formula, symmetry, case, method, remark, "effective activation energy at 300 °C of diffusion by the Si interstitial, formation plus migration [eV]"
Ni3Si, Pm-3m, 0.2 at.% excess Ni, RPBE + dilute-defect thermodynamics, the same calculation in r2SCAN missed its lab check on diffusion in compounds; uses lower magnetic states in which it wasn't relaxed, 4.63